Computed values

We ran transition-state theory on ωB97M-V//r2SCAN+rVV10 on the reaction O-H* + AlMe3 → O-AlMe2* + CH4 (first ligand exchange) on OH/H-terminated Ge(100)-(2×1), one of each per dimer, with all OH groups on the same side of the dimer row (1.28 nm² cell) (remark: r2SCAN+rVV10 missed its lab check on barriers) and found that its log10 of the rate of crossing the barrier in s⁻¹ (from the gas at 1 Torr, per free site, 300 °C) is 4.2, its log10 of the rate of crossing the barrier in s⁻¹ (from the gas at 1 Torr, per free site, 400 °C) is 3.5, its log10 of the rate constant of crossing the barrier in s⁻¹ (from the adsorbed state, 100 °C) is 0.5, its log10 of the rate constant of crossing the barrier in s⁻¹ (from the adsorbed state, 200 °C) is 3.1, its log10 of the rate constant of crossing the barrier in s⁻¹ (from the adsorbed state, 300 °C) is 4.9 and its log10 of the rate constant of crossing the barrier in s⁻¹ (from the adsorbed state, 400 °C) is 6.1.

When the gas-phase ligand-exchange reaction VOCl₃ + Al(C₂H₅)₃ → VO(C₂H₅)Cl₂ + Al(C₂H₅)₂Cl is calculated with CCSD(T)//ωB97X-D3(BJ) (remark: not checked against measurements), the reaction enthalpy at 298 K is -79.1 kJ/mol.

When the reactant complex of the gas-phase protolysis Ta(CH3)3Cl2 + CH3SH → Ta(CH3S)(CH3)3Cl + HCl (singlet) is calculated with ωB97X-D3(BJ), the H-Cl distance (bond that the reaction forms) is 3.41 Å and the H-Cl Mayer bond order (bond that the reaction forms) is 0.00.

When the vacancy-hafnium pair (V_N–Hf_Si) in β-silicon nitride (on the N site with 3 Si neighbours at a mean 1.73 Å, net spin 0 μB at charge +1 and 1 μB at charge 0) is calculated with HISS (remark: such barriers missed their lab check, and real ones can be far lower), the classical capture barrier from the configuration-coordinate curves (hole capture at charge 0) is 0.93 eV and the Marcus capture barrier (hole capture at charge 0) is 0.72 eV.